DFT-LDA run on K2TeCl6 (P2_1/c, No. 14) finished: mh* (harmonic average over directions) = 1.905 m_e
optB88-vdW run on LaOH (Fddd), at 3 GPa (remark: doubtful) finished: mh* (harmonic average over directions) = 1.111 m_e
GGA-PBE run on Cd2AlIn3O8 (R-3m), +3.6% biaxial strain in the (0001) plane (remark: doubtful) finished: mh* (harmonic average over directions) = 1.854 m_e, E_strained − E_unstrained = 25.37 meV per atom
PBEsol+D3(BJ) run on Al4Ga2PAs5 (P3m1, No. 156) finished: mh* (harmonic average over directions) = 0.229 m_e
PBE+D3(BJ) run on Sn2LaKO6 (P4/mmm, No. 123) (remark: doubtful) finished: mh* (harmonic average over directions) = 2.136 m_e
GGA-PBEsol run on ordered MnZr0.5Ti0.5O3 (R3, No. 146), +1.5% uniaxial strain along [1-100] (remark: doubtful) finished: mh* (harmonic average over directions) = 4.269 m_e
DFT-LDA run on PbSbAsO6 (P-31c), -1.2% biaxial strain in the (0001) plane finished: mh* (harmonic average over directions) = 0.612 m_e, E_strained − E_unstrained = 3.626 meV per atom, average in-plane stress (σxx + σyy)/2 (tensile > 0) = -3.669 GPa
GGA-PBEsol run on ZnCdGeO4 (Imma, No. 74), +1% biaxial strain in the (010) plane (remark: doubtful) finished: mh* (harmonic average over directions) = 2.699 m_e
GGA-PBEsol run on Al4PAs3 (Pmm2), +0.75% biaxial strain in the (001) plane finished: mh* (harmonic average over directions) = 0.255 m_e, E_strained − E_unstrained = 0.847 meV per atom, average in-plane stress (σxx + σyy)/2 (tensile > 0) = 0.817 GPa
GGA-PBEsol run on MgHf2O5 (Cmcm), +0.75% uniaxial strain along [001] (remark: doubtful) finished: mh* (harmonic average over directions) = 1.028 m_e
GGA-PBEsol run on AlGa2N3 (R3, No. 146) finished: mh* (harmonic average over directions) = 0.517 m_e
GGA-PBE run on ZrAl2BaO6 (P4/mmm, No. 123) finished: mh* (harmonic average over directions) = 0.811 m_e
GGA-PBE run on SrPbTi2O6 (Amm2), -1% biaxial strain in the (001) plane finished: mh* (harmonic average over directions) = 0.703 m_e
r²SCAN run on HfTeO4 (Cmmm, No. 65) finished: mh* (harmonic average over directions) = 2.813 m_e
GGA-PBEsol run on GaCuO2 (R-3m, No. 166), on the lattice of CuAlO2 (remark: doubtful) finished: mh* (harmonic average over directions) = 0.996 m_e
LAK run on TiHf2S6 (C2/m, No. 12) finished: mh* (harmonic average over directions) = 0.715 m_e